| Crystal | Space group | System | Functional | Remark | Result |
|---|---|---|---|---|---|
| Sb16TeSe5 | P2/m | - | PET-OMAD-S (machine-learned potential) | doubtful: it includes the strain energy of another functional's geometry | formation energy -0.09 eV per atom |
| MoAs | P3m1 | substitutional phosphorus impurity at the arsenic site (P_As), substitution level 1/18 | PBEsol | - | density of states within about 0.4 eV of the Fermi level 0.467 states/eV per atom |
| Cs2RbAg3As2 | R-3m | - | PET-MAD-S 1.6+D3(BJ) (machine-learned potential) | - | bulk modulus 22 GPa |
| TaV2Ni6Zn3 | Cmmm | - | PBEsol | - | bulk modulus 196 GPa |
| CoAu2CuSn4 | P2/m | substitutional platinum impurity at the copper site (Pt_Cu), substitution level 1/4 | HSE06 | - | substitution energy -1.37 eV |
| Ti4NbGe3 (101) | I4/mcm | thickness t = 11.3 Å | r2SCAN | - | surface energy 1.85 J/m² |
| UAl4 (100) | Imma | thickness t = 6.5 Å | PBEsol | not the ground state | net magnetic moment 0.52 μB per atom |
| Y5Ag | P4/mmm | - | r2SCAN+D3(BJ)+SOC | - | density of states within about 0.2 eV of the Fermi level 1.477 states/eV per atom |
| MgCd4ZnTe6 | P3m1 | - | PBEsol | - | bulk modulus 41 GPa |
| Ti4Rh5Al | P4/mmm | - | HSE06 | - | density of states within about 0.2 eV of the Fermi level 0.642 states/eV per atom |
| InAl2P2Sb | P3m1 | substitutional silicon impurity at the phosphorus site (Si_P) (next to 3 Al and 1 In), x_Si = 12.5% | PBEsol | - | density of states within about 0.4 eV of the Fermi level 0.098 states/eV per atom |
| AlVO4 | C2/m | - | HSE06 | - | calculated band gap 3.76 eV |
| Na5HCl4 | I4/mmm | - | HISS | - | calculated smallest direct gap 6.014 eV; hole mass (harmonic mean over directions) 2.798 m_e |
| Mn4CoAl5 | P4/mmm | (110) surface, 7.8 Å film | r2SCAN | - | mean distance to the nearest neighbour 2.570 Å; distance between the film's outermost nuclei 6.048 Å; shortest distance between two atoms 2.402 Å |
| IrF3 | R-3c | - | HISS+SOC | - | calculated band gap 4.21 eV |
| YZrP2 | R-3m | - | PET-OMat-S (machine-learned potential) | without LO-TO splitting | highest zone-center phonon frequency 333 cm⁻¹ |